{"formula": "Ag3 Al2 Ga1 S6", "sg": "P31m", "xc": "optB86b-vdW", "theoretical bandgap [eV]": 1.35}